| formula | case | method | remark | harmonic O-H stretch wavenumber [cm-1] | O-H bond length [Å] | Bader charge of H [e] |
|---|---|---|---|---|---|---|
| H interstitial in low-density amorphous InGaZnO4 (4.75 g/cm³) | q = -1, hydroxyl site: O coordinated by Zn (1.97 Å), Zn (2.09 Å), next O 2.07 Å away from H | DFT-r2SCAN | a learned potential made the glass; this method's wavenumbers just missed their lab check | 3553 | 0.975 | 0.59 |